Calculated properties

[harmonic transition-state theory on optB88-vdW//rev-vdW-DF2] elementary step Si₂H₆* → SiH₃SiH₂* + H* on the Pt-precovered (17.7 per nm²) Si-terminated PtSi(011) surface, axes b < a < c, A = 1.58 nm² (remark: the same calculation in rev-vdW-DF2 missed its lab check on clean surfaces' barriers; a pose with a barely broken bond is lower; an adsorbed state may be short-lived; no saddle, as the path falls straight to the products; may be too fast, as any rise to the separated fragments isn't counted; a reactant or product has no intact minimum): log₁₀(k_−1/s⁻¹), reverse step, per site with θ = 1 for each reacting adsorbate, T = 300 °C = 0.7
[r²SCAN on HSE06 geometries] hexagonal La2O3 (space group P-3m1), N on O's site next to a vacancy of La, charge -3, spin 1/2, on the O site with 6 La at a mean 2.73 Å, about C1 symmetry, nucleus: N with 5 La at 2.42 to 2.77 Å, part of the defect and with the most spin (remark: in a test radical the isotropic part was over 25% off the all-electron value): a_iso(¹⁴N) = 40.1 MHz, dipolar hyperfine coupling T of ¹⁴N (A∥ = A_iso + 2T) = 37.2 MHz
[HSE06 ΔSCF on r²SCAN+rVV10 geometries] hydroxylated anatase TiO₂(001) at a terminal OH coverage of 4.7 nm⁻², N atom (in C6H18N3Zr; bonded to 2 C and Zr, and to Ti of the surface; one of 2 alike) of the adsorbed product of the step O-H* + Zr(NMe2)4 → O-Zr(NMe2)3* + HNMe2, surface concentration Γ = 0.78 nm⁻² (remark: not checked against measurements; the real surface's full reconstruction is left out; the product may have lower forms): nitrogen 1s binding energy minus that of nitrogen bonded to 2 carbon atoms and one zirconium atom in gaseous Zr(NMe2)4 = 0.72 eV
[ωB97M-V/SMD//B3LYP-D4] B–O bond cleavage in B(OH)F-OSi(OH)₃ (a borosilicate glass cluster model) by H₂F₃⁻ in aqueous solution, with 3 extra explicit water molecules and 1 M etchant, via an associative route (remark: this method missed its lab check; no saddle was found, so a constrained structure stands in for it): ΔE_el(TS2, B–O cleavage + 2 H transfers) vs. separated reactants = -53.8 kJ mol⁻¹
[r2SCAN] magnesium oxide MgO (space group Fm3̄m, #225), (111) surface plane, 17.0 Å slab with stepped termination, surface cell a = 5.93 Å, b = 5.93 Å, γ = 60°, one of its two surfaces, outermost O site (remark: may depend on the slab's thickness): partial charge from Bader analysis = -1.62 e, d_min(O-Mg) = 1.917 Å
[PBEsol on HSE06 geometries] diamond cubic Si (space group Fd-3m), Sn on Si's site next to interstitial Co, charge +1, spin 1, about C2v symmetry, nucleus: Si with 4 Si at 2.35 to 2.36 Å, 4.48 Å from the atom with the most spin, mean of 2 alike (remark: the isotropic part lacks core polarization): ²⁹Si isotropic hyperfine coupling constant = -2.80 MHz, silicon-29 dipolar hyperfine coupling constant (A∥ − A_iso)/2 = -0.81 MHz
[ωB97M-V/SMD//B3LYP-D4] the aqueous cleavage of the Si-N bond of SiF2-NH in the ring SiF2NH(SiH2NH)2 (a cluster model of silicon nitride) by HF with H3O⁺, 3 further explicit waters, etchant at 1 mol/L, its parts already together, associative path (remark: this method missed its lab check; the change with temperature is unreliable; ωB97M-V's Si-N barriers are far below those from measured etch rates): Δ‡G at 80 °C (greatest increase from the reactants or any preceding local minimum) = 33.4 kJ mol⁻¹, lg(k/s⁻¹) per bond from Eyring theory at 80 °C and c(preassociated etchant) = 1 mol/L = 7.9
[HSE06] 4H-SiC, B_C–Mg_Si center, 4H polytype, charge 0, spin 1/2, on the hexagonal site of Si and the quasi-cubic site of C, about C1 symmetry, nucleus: Mg with 3 C at 2.05 to 2.15 Å and 1 B at 2.29 Å, part of the defect, 2.15 Å from the atom with the most spin (remark: this charge is never the stable one; the isotropic part lacks core polarization): ²⁵Mg Fermi contact term a_iso = 12.5 MHz, axial component b of the ²⁵Mg hyperfine tensor (A_∥ = A_iso + 2b) = -3.29 MHz
[LAK on r²SCAN geometries] amorphous InGaZnO_x (In/Ga/Zn molar ratio 2/1/3), O atom (bonded to 2 In, 1 Ga and 1 Zn; to 3 In and 1 Zn without the defect; 2.48 Å from the defect) at interstitial H (charge -1; as a hydroxyl; nearest metals Zn at 2.5 Å, In at 2.7 Å, Zn at 2.7 Å, Zn at 2.8 Å and In at 3.1 Å) (remark: such values missed their lab check; a learned potential made the glass; metals trap two of the electrons, and in HSE06 such forms are almost never as stable as charge +1; includes a lasting rearrangement of the glass): NQCC C_Q for ¹⁷O = -1.60 MHz
[RPBE] intermetallic NiAl (space group Pm3̄m, #221), under (112)[111̄] shear, all other stress components relaxed (remark: the same calculation in r2SCAN missed its lab check; in r2SCAN an instability sets in before the peak): theoretical shear strength at the first true-stress peak = 14.3 GPa
[r2SCAN] grain boundary diffusion of Ar along the Σ5 (210)[001] symmetric tilt grain boundary in fcc Rh (remark: this method missed its lab check): energy change on segregation from the lowest-energy site in bulk Rh (negative if energetically favourable) = -2.33 eV
[B3LYP-D4/C-PCM] intermediate (IM) on the aqueous-phase pathway for Sn–O bond breaking by H₃PO₄ in the Sn(OH)F₂-OSn(OH)₃ cluster model of SnO₂, 3 further explicit waters, etchant at 1 mol/L, a path on which the metal first binds the new group; at this point: with the bond whole and a new group other than water on the metal: internuclear distance of the scissile Sn–O bond to the leaving group = 2.115 Å
[vdW-DF2] ruthenocene on clean Nb(110), molecular adsorption, coverage 0.81 nm⁻² (remark: the same calculation in r2SCAN+rVV10 missed its lab check; partly dissociated, with a bond stretched by over 18%): adsorption energy E_ads (negative = exothermic) = -1.80 eV
[G0W0@ωB97X-D3(BJ)//ωB97X-D3(BJ)] gaseous Zn(CH2Ph)Cl, name: (benzyl)chlorozinc (remark: not checked against measurements): negative of the energy of occupied level 14 relative to vacuum, counted from the highest, degenerate levels grouped = 17.6 eV, negative of the energy of occupied level 15 relative to vacuum, counted from the highest, degenerate levels grouped = 17.7 eV, negative of the energy of occupied level 16 relative to vacuum, counted from the highest, degenerate levels grouped = 19.1 eV, negative of the energy of occupied level 17 relative to vacuum, counted from the highest, degenerate levels grouped = 19.8 eV, negative of the energy of occupied level 18 relative to vacuum, counted from the highest, degenerate levels grouped = 21.8 eV, negative of the energy of occupied level 19 relative to vacuum, counted from the highest, degenerate levels grouped = 23.6 eV
[r²SCAN+rVV10//rev-vdW-DF2] reaction Hf(NH3)Cp2Cl* → Hf(NH2)Cp2Cl* + H* on Hf/N-terminated HfN(100) (remark: the same calculation in rev-vdW-DF2 missed its lab check): forward activation barrier from the adsorbed reactant = 0.84 eV
[HSE06 on r²SCAN geometries] P-4m2 InAlP₂ with 6.8×10²⁰ Cd atoms/cm³ occupying 6.25% of the Al positions, periodically doped ordered alloy, neutral impurities, r2SCAN cell parameters from before doping, excluding SOC (remark: this method missed its lab check): optical m* for p-type carriers = 0.666 m0, unscreened plasma energy ħω_p = 1.19 eV
[LAK on r²SCAN geometries] amorphous In-Ga oxide (In:Ga = 1:1), O atom (bonded to 2 In and 1 Ga; 2.71 Å from the defect) at an O vacancy with one H 3.4 Å away (charge -1; as H on metal; the missing O was bonded to 3 In and 1 Ga; the metals nearest to the vacant site are In at 1.5 Å, In at 2.0 Å, Ga at 2.2 Å, In at 3.3 Å and Ga at 3.6 Å) (remark: such values missed their lab check; a learned potential made the glass; metals trap two of the electrons, and in HSE06 such forms are almost never as stable as charge +1): NQCC C_Q for ¹⁷O = 3.68 MHz
[HSE06-D3(BJ)//r²SCAN+rVV10] hydroxylated α-Al2O3(0001), with 15.3 bridging OH per nm², reaction O-H* + O-Ge(OH)3* → (O)2Ge(OH)2* + H2O (condensation; following O-H* + GeCl4 → O-GeCl3* + HCl and then O-GeCl3* + H2O → O-GeCl2(OH)* + HCl and then O-GeCl2(OH)* + H2O → O-GeCl(OH)2* + HCl and then O-GeCl(OH)2* + H2O → O-Ge(OH)3* + HCl; the grafted Ge is bonded to one O and two OH of the surface), 1.37 nm² cell: calculated thin-slab E_g including surface states prior to reaction = 5.90 eV, energy of the slab's highest occupied state with respect to vacuum prior to reaction = -6.83 eV, lowest unoccupied orbital energy of the unreacted slab on the vacuum scale = -0.93 eV, calculated E_gap (thin slab, incl. surface states, after reaction, any gas product removed) = 5.82 eV, highest occupied orbital energy E_HOMO of the reacted slab (vacuum level at zero, any gaseous product desorbed) = -6.84 eV, lowest unoccupied energy level of the product slab with respect to vacuum, without any gaseous by-product = -1.02 eV
[rev-vdW-DF2] dissociation of adsorbed SiBr(CH₃)₂ into adsorbed Si(CH₃)₂ and Br on W(110) (remark: not checked against measurements): surface reaction energy ΔE, each adsorbate in its own cell = -3.06 eV
[HSE06 (partly with r²SCAN force constants) + T-matrix] ZnInGaO4 (space group R3m), Mg on In's site, ordered model, charge -1 (remark: not checked against measurements; the defect's scattering is probably a little low; a charged defect's resonance can depend on the cell's size; the real, disordered material conducts heat much less well): ν_res, lowest resonant scattering frequency of phonons, sharp or broad, from phase shifts = 4.1 THz
[ωB97M-V/C-PCM//B3LYP-D4] HfF₃-NHHf(OH)₃ + HF reaction in water (Hf–N cleavage, cluster model of an oxidized Hf nitride surface), 3 additional explicit H₂O, etchant at 1 mol L⁻¹, path starting with binding of the new group at the metal center (remark: this method missed its lab check; the metal has fewer neighbors than in many solids, so may react far more easily than its film; the metal may hold too few waters; ωB97M-V's barriers on metals are below measured ones; forms with a further bridge, which can be much lower, were left out): Δ‡G at 25 °C (greatest increase from the reactants or any preceding local minimum) = 81.5 kJ mol⁻¹, log10 k (Eyring, per bond, k in s⁻¹, 25 °C, 1 M etchant) = -1.5
[r²SCAN+rVV10] Cl/RuAl(110) with 16.0 Cl atoms nm⁻² adsorbed on the originally clean surface, removal of one surface atom as RuCl4(g), cell area 1.00 nm² (remark: not checked against measurements; a rebuilt layer, which a real surface needn't reach; an upper bound; r2SCAN+rVV10's magnetism here may be an artefact): energy of removal at the most favourable site found, using surface ligands where any are needed = 6.54 eV
[optB86b-vdW on r²SCAN geometries] TiSi2 (space group Cmcm), dissolved Mo, rich limits set by the pure elements or spontaneous vacancies, ignoring other compounds (remark: not checked against measurements): activation energy for interstitial diffusion at equilibrium under Ti-rich conditions, referenced to the most stable site = 5.25 eV, activation energy for interstitial diffusion at equilibrium under Si-rich conditions, referenced to the most stable site = 6.14 eV
[HSE06 on r²SCAN+rVV10 geometries] γ-InSe (R3m) with 3.12 % of the Se atoms substituted by As, i.e. 5.3×10²⁰ As per cm³, bulk layered, fixed cell of the undoped crystal (r2SCAN+rVV10), periodic neutral dopants, lower-half site (along z) with 3 In nearest neighbors, 3m site, SOC excluded (remark: not checked against measurements; another form is close in energy, and other methods may prefer it): Fermi level position below the valence band maximum of the undoped host at the same hole concentration with a jellium background = 0.333 eV